We ran GGA-PBEsol on CuPt-type In₀.₅Ga₀.₅P and found that its relative energy vs. the P4̄m2 polymorph is 11.55 meV/atom.